DFT results

Compound	Space group	System	Functional	Remark	Result
MgRhAgGa	F-43m	-	HSE12s	-	min. optical phonon freq. at Γ (imag. as negative) 105.7 cm^-1
Hg3ZnSe3Te	R3m	-	DFT-r2SCAN	-	volume per atom 29.1 Å3/atom
NiSnGe	F-43m	-	DFT-PBEsol	-	volume per atom 17.5 Å3/atom
TlHF2	R-3m	+1% uniaxial strain along [0001]	GLLB-SC	-	theoretical minimum direct band gap 7.922 eV
Si<sub>4</sub>GeC<sub>3</sub>	P-43m	-	PET-MAD-S 1.6 (machine-learned potential)	without LO-TO splitting	ω<sub>max</sub>(Γ) 704 cm^-1
Pb<sub>3</sub>SnS<sub>4</sub>	C2/m	under biaxial strain of +1.5% in the (001) plane	DFT-PBEsol	-	energy difference ΔE with respect to the unstrained lattice 3.476 meV atom⁻¹; mean biaxial stress (tension positive) 1.492 GPa
TiTa<sub>2</sub>N	P4/nmm	-	DFT-PBEsol	-	density of electronic states g(E) within roughly 0.2 eV on either side of the Fermi level 0.607 states/eV per atom; modulus of rigidity (Hill average) 72.73 GPa; VRH Young's modulus 196.7 GPa; c<sub>11</sub> 321.6 GPa; c<sub>12</sub> 132.8 GPa; c<sub>13</sub> 193.0 GPa
KCsMg<sub>2</sub>As<sub>2</sub>	P4mm	-	DFT-HSE06	-	theoretical VBM–CBM gap 1.71 eV
BaSrAuSb	F-43m	-	r2SCAN+rVV10	-	volume per atom 32.4 Å3/atom
stannite Cu₂ZnGeS₄	-	-	DFT-PBEsol	-	min. optical phonon freq. at Γ (imag. as negative) 80.18 cm^-1
CsRbHfCl<sub>2</sub>I<sub>4</sub>	Cm	-	DFT-PBEsol	doubtful	directionally averaged hole effective mass (harmonic mean) 1.216 m0
Y<sub>2</sub>Rh<sub>4</sub>Al<sub>3</sub>Ga	Amm2	-	DFT-r2SCAN	-	volume per atom 17.8 Å3/atom